Crystal & Symmetry & System & Method & Remark & Result \\
\hline
InGa5Sb6 & P3m1, trigonal & - & HSE06 hybrid DFT & - & theoretical band gap 0.44 eV \\
MgAl2Se4 & I-42m, tetragonal & (001) plane strained biaxially by +3%, remaining dimensions unchanged & HSE06 hybrid DFT & - & theoretical smallest direct gap 2.892 eV; energy relative to the unstrained cell 13.92 meV/atom; mean in-plane stress, positive in tension 2.740 GPa \\
In4BiSb3 & I4mm & - & r2SCAN+D3(BJ) & - & density of states within about 0.2 eV of the Fermi level 0.285 states/eV per atom \\
Sc3Sb2Se & Immm, orthorhombic & - & HSEsol & without LO-TO splitting & highest zone-center phonon 257 cm-1 \\
Hg3In3As2PSe3 & Cm, monoclinic & - & DFT-LDA & - & volume 27.0 Å³/atom \\
Cs3RbAu2P2 & Pm, monoclinic & (001) plane strained biaxially by +3%, remaining dimensions unchanged & DFT (PBEsol) & - & energy relative to the unstrained cell 6.595 meV/atom; mean in-plane stress, positive in tension 0.989 GPa \\
Y2AlSi2 & Immm, orthorhombic & - & MS2 & - & theoretical band gap 0.00 eV \\
Cd2Be3S2Te3 & R3m, rhombohedral & - & r2SCAN meta-GGA & - & density 4.873 g/cm³; mean distance to the nearest neighbour 2.447 Å; lattice constant a 4.034 Å; lattice constant c 50.68 Å; mean distance from the Be site to its 4 nearest neighbours 2.439 Å \\
GeSi2 & I-4m2, tetragonal & uniaxially strained by -2.4% along [001] & DFT (PBEsol) & - & energy relative to the unstrained cell 4.097 meV/atom; uniaxial stress, positive in tension -2.550 GPa \\
MnNiCu2 & I4/mmm, tetragonal & - & SevenNet-0 (machine-learned potential) & without LO-TO splitting & highest zone-center phonon 218 cm-1 \\
Nowotny–Juza lithium zinc nitride & - & - & DFT-LDA & - & Poisson's ratio (Hill average) 0.208; longitudinal speed of sound in a polycrystal 7.292 km/s; transverse speed of sound in a polycrystal 4.426 km/s; elastic Debye temperature 695.3 K \\
ordered Mo1.5W0.5N & Pmm2, orthorhombic & uniaxially strained by +2% along [001] & r2SCAN meta-GGA & - & longest distance from N to its first shell of neighbours 2.265 Å; mean transverse strain -0.523 % \\